According to GGA-PBEsol, neutral Pd on the Mg site (PdMg) in MgZrPdCu (F-43m) (32-atom host supercell) has a DOS within ~0.4 eV of E_F of 0.686 states/eV per atom.
At the r²SCAN level, InGaAl3Sb5 (Cm) shows a formation enthalpy of -0.24 eV atom⁻¹.
At the r²SCAN level, Ta4VMn5 (P4/mmm) shows a DOS within ~0.2 eV of E_F of 0.241 states/eV per atom.
According to GGA-PBEsol, rhombohedral SrUO4(11-20) surface (slab thickness = 5.8 Å) has a conduction band minimum below the vacuum level of 2.92 eV.
According to r²SCAN, a neutral vacancy on the F sublattice (VF) in AuAgF6 (P312) (24-atom host supercell) has a total spin moment per cell of 1 Bohr magnetons and a maximum atom-resolved spin moment of 0.474 Bohr magnetons.
At the SevenNet-l3i5 (machine-learned potential) level, a neutral vacancy on the O sublattice (VO) (site 1 of 4) in RbLiCd3O4 (Cm) (vs. pure elements, 27 atoms/cell) shows an energy of formation of 2.79 eV.
According to GGA-PBEsol, Ti substituting for Zr in Zr2C (P-3m1) (12.5% Ti) has a DOS within ~0.4 eV of E_F of 0.842 states/eV per atom.
According to HISS, Ta5Nb2MoC8 (Pm) (remark: doubtful: it includes the strain energy of another functional's geometry) has a Ta3NbC4–NbMo3C4 mixing energy (Fmm2 endmembers as reference) of 3.281 meV/atom.